First-principles data

compound; symmetry; case; functional; remark; result
Pt2Nb; Immm; -; PET-MAD-S 1.6 (machine-learned potential); -; lowest zone-center optical phonon frequency (negative if imaginary) 98.56 cm-1
Ni5Zr; Cmmm; -; PET-OMAD-S (machine-learned potential); -; lowest zone-center optical phonon frequency (negative if imaginary) 136.6 cm-1
cubic inverse perovskite Ca3GeO; -; -; PBEsol; -; lowest zone-center optical phonon frequency (negative if imaginary) 102.8 cm-1
GaCuMg4; I422; -; HSE06; -; lowest zone-center optical phonon frequency (negative if imaginary) 114.3 cm-1
yttrium tantalate; C2/m; -; PET-OMat-S+D3(BJ) (machine-learned potential); -; "lowest zone-center optical phonon frequency (negative if imaginary) 47.71 cm-1; directionally averaged lattice thermal conductivity κL at room temperature 5.771 W/mK; Tr(κL)/3 at room temperature with zero isotopic mass variance 5.774 W/mK"
CuAg2; P4/nmm; -; PET-MAD-S 1.6 (machine-learned potential); -; lowest zone-center optical phonon frequency (negative if imaginary) 62.92 cm-1
beryllium acetylide; P42/mnm; -; rVV10; -; lowest zone-center optical phonon frequency (negative if imaginary) -433.2 cm-1
Ni2RuPtSi2; P4mm; -; PET-OMat-S (machine-learned potential); -; lowest zone-center optical phonon frequency (negative if imaginary) 106.2 cm-1
Ba2RuZnO6; Fm-3m; -2% uniaxial strain along [111]; PBEsol; not the ground state; lowest zone-center optical phonon frequency (negative if imaginary) 104.1 cm-1
In2NiPd; P4/mmm; -; PET-OMat-S (machine-learned potential); -; lowest zone-center optical phonon frequency (negative if imaginary) 91.55 cm-1
HfCoP; P-6m2; -; PBEsol; -; lowest zone-center optical phonon frequency (negative if imaginary) 97.36 cm-1
SnPbSi2Se6; P312; -; LDA; -; lowest zone-center optical phonon frequency (negative if imaginary) 30.61 cm-1
CuNiYLa; Amm2; -; PET-OMat-S (machine-learned potential); -; lowest zone-center optical phonon frequency (negative if imaginary) 88.75 cm-1
hexagonal diamond Si; P63/mmc; +1.5% biaxial strain in the (0001) plane; SCC-DFTB (tight binding); -; lowest zone-center optical phonon frequency (negative if imaginary) 126.5 cm-1
Cu3Rh2; I4/mmm; at 4 GPa; r2SCAN; -; lowest zone-center optical phonon frequency (negative if imaginary) 101.3 cm-1
Zn5Cd2MgSe8; P3m1; -; PET-OMat-S+D3(BJ) (machine-learned potential); -; "lowest zone-center optical phonon frequency (negative if imaginary) 19.22 cm-1; directionally averaged lattice thermal conductivity κL at room temperature 4.344 W/mK; κph(300 K) perpendicular to the c axis 4.917 W/mK; phonon thermal conductivity along the c-axis at room temperature 3.199 W/mK; Tr(κL)/3 at room temperature with zero isotopic mass variance 4.471 W/mK"
Pb2AgYS4; P2/m; on the lattice of YAgSn2S4; r2SCAN; -; "lowest zone-center optical phonon frequency (negative if imaginary) 23.19 cm-1; direction-averaged optical dielectric constant 9.579; n∞ (orientational average) 3.095"
AsTeS2; P1; -; PET-OMat-S+D3(BJ) (machine-learned potential); -; lowest zone-center optical phonon frequency (negative if imaginary) 48.45 cm-1
ZnPt3CaSr; R3m; at 15 GPa; PBEsol; -; lowest zone-center optical phonon frequency (negative if imaginary) 81.75 cm-1
zirconium monoxide; P4/nmm; -; PBEsol; -; lowest zone-center optical phonon frequency (negative if imaginary) 163.6 cm-1
ZnAg3; I4/mmm; -; r2SCAN; -; lowest zone-center optical phonon frequency (negative if imaginary) 89.38 cm-1
ScTaO4; I41md; -; PBEsol; -; "lowest zone-center optical phonon frequency (negative if imaginary) 91.53 cm-1; direction-averaged optical dielectric constant 5.270; n∞ (orientational average) 2.296; ne − no 0.085"
MnPdLaGe2; I-4m2; -; PBEsol; -; lowest zone-center optical phonon frequency (negative if imaginary) 75.21 cm-1
CdPbSSe; P-6m2; -; PET-MAD-S 1.6 (machine-learned potential); -; lowest zone-center optical phonon frequency (negative if imaginary) 27.29 cm-1
PbHOBr; P63mc; -; HSEsol+SOC; -; lowest zone-center optical phonon frequency (negative if imaginary) 28.86 cm-1
Cu3AsSe3S; R3m; at 2 GPa; PET-MAD-S 1.6 (machine-learned potential); -; lowest zone-center optical phonon frequency (negative if imaginary) 66.21 cm-1
CuTiB; Cmcm; -2.25% biaxial strain in the (001) plane, other dimensions held; MACE-MPA-0 (machine-learned potential); -; lowest zone-center optical phonon frequency (negative if imaginary) 149.7 cm-1
Al2MnV; F-43m; -3% uniaxial strain along [110], other dimensions held; PBEsol; -; lowest zone-center optical phonon frequency (negative if imaginary) 223.7 cm-1
TiNbSi; P4/nmm; -; r2SCAN; -; lowest zone-center optical phonon frequency (negative if imaginary) 141.9 cm-1
ZrLiNaSe3; C2/m; -; HSE06; -; lowest zone-center optical phonon frequency (negative if imaginary) 65.30 cm-1
InZn3YO6; R3m; -; PBEsol; -; lowest zone-center optical phonon frequency (negative if imaginary) 47.62 cm-1
PdNiRh4La2B2; I4/mmm; -; r2SCAN; -; lowest zone-center optical phonon frequency (negative if imaginary) 44.82 cm-1